Q: What does r2SCAN+rVV10 give for recoil-free γ-ray resonance absorption by tin-119 in lanthanum tin sulfide (La6SnS5) [#12]?
A: The chemical isomer shift of tin relative to SnO2 or CaSnO3 is 2.03 mm/s and the electric quadrupole splitting at the tin nucleus is -0.07 mm/s.

Task: estimate the r2SCAN+rVV10 result for recoil-free γ-ray resonance absorption by tin-119 in silver beryllium tin selenide (Ag2BeSnSe4) [#121].
Answer: chemical isomer shift of tin relative to SnO2 or CaSnO3 1.70 mm/s, electric quadrupole splitting at the tin nucleus -0.40 mm/s, Sn-site V_zz 4.77 ×10²¹ V/m² and tin electric field gradient (EFG) asymmetry parameter 0.00

Q: What does DFT-r2SCAN give for recoil-free γ-ray resonance absorption by tin-119 in Lu1 O6 Sb1 Sn1 [#149]?
A: The chemical isomer shift of tin relative to SnO2 or CaSnO3 is 0.13 mm/s, the electric quadrupole splitting at the tin nucleus is -0.49 mm/s, the Sn-site V_zz is 5.91 ×10²¹ V/m² and the tin electric field gradient (EFG) asymmetry parameter is 0.00.

Task: estimate the DFT-r2SCAN result for recoil-free γ-ray resonance absorption by tin-119 in palladium tin antimonide (Pd3SnSb2) [#11].
Answer: chemical isomer shift of tin relative to SnO2 or CaSnO3 2.19 mm/s, electric quadrupole splitting at the tin nucleus -0.91 mm/s, Sn-site V_zz 10.7 ×10²¹ V/m² and tin electric field gradient (EFG) asymmetry parameter 0.44